Simulation summary

crystal	symmetry	case	theory	remark	result
Ca3Mg2Al	P2/m	neutral Mg vacancy (next to 8 Ca and 6 Mg), 48-atom cell	r2SCAN	-	maximum host-atom displacement Δr_max 0.152 angstrom
LaYO3	R-3, rhombohedral	-	r2SCAN	-	isotropic shear modulus μ (Hill approximation) 49.25 GPa; E_VRH 130.7 GPa; single-crystal elastic constant C11 231.4 GPa; single-crystal elastic constant C12 124.8 GPa; single-crystal elastic constant C13 84.01 GPa; single-crystal elastic constant C33 140.6 GPa
V2ZnN	P63/mmc	neutral N-on-Zn antisite, 32-atom cell, from the pure elements	vdW-DF3-opt1	doubtful: it includes the strain energy of another functional's geometry	energy of formation 1.1 eV
SnTeS4	Pmn2_1, orthorhombic	2D sheet, 4 monolayers	PBEsol+D3(BJ)	-	VBM depth below vacuum 5.9 eV